Formula; Symmetry; System; Theory; Remark; Wavenumber of the lowest-lying optical phonon at the Brillouin zone centre (negative if imaginary) [cm-1]
ordered Sn0.1Ge0.3Si0.6; I-4m2; -; r2SCAN meta-GGA; -; 69.68
Sr2Co2GaGe; P4mm; same cell size and shape as Sr2Ir2GaGe; DFT (PBEsol); -; 80.41
NaPVO4; I-4; same cell size and shape as NaBVO4; DFT (PBEsol); -; -89.96
ordered Fe2As0.5P0.5; Imma; -; DFT (PBEsol); "not the ground state; doubtful: it relaxed to a cell whose proportions differ from the given one's by over 8%"; 85.72
NaTaOCl4; C2; -; HSE06+D3(BJ); -; 13.94
SeICl; P1; -; HSE06+D3; -; 28.65
InAu2Sb; Pm; -0.75% uniaxial strain parallel to [010]; r2SCAN meta-GGA; -; 30.50
MgFeNi2C; P4/mmm; -1.5% uniaxial strain along [100], other dimensions held; MACE-MPA-0 (machine-learned potential); -; 101.8
NiCu3Ga2; P-3m1; -; HSE06 hybrid DFT; -; 54.08
Ga2Te3; R-3m; on the lattice of In2Te3; DFT-LDA; -; -70.69
ordered Sn0.6Ge0.4; Imm2; -; DFT (PBEsol); -; 34.48
MgCd3Zn2Se6; P3m1; (11-20) biaxial strain, ε = +2.4%; PET-OMat-S (machine-learned potential); -; 23.90